First-principles data

Task: estimate the PET-OMat-S (machine-learned potential) result for neutral V_In (next to 1 As and 3 Sb) in monoclinic InGa2AsSb2 (space group Pm, No. 6) (24-atom cell, from the pure elements).
Answer: E_f 1.96 eV

Q: What does LDA+U give for the (010) surface of monoclinic TiVO4 (space group P21/m, No. 11) (11.0 Å film)?
A: The maximum site-projected spin moment is 1.718 μ_B.

Q: What does SCAN give for monoclinic ordered Si0.75Ge0.25S (space group C2, No. 5)?
A: The calculated band gap is 0.46 eV.

Q: What does PBEsol give for Ge_Si in tetragonal LaRu2Si2N (space group I4/mmm, No. 139) (5.56% Ge)?
A: The D(E) averaged from about 0.4 eV below to about 0.4 eV above EF is 0.399 states/eV per atom.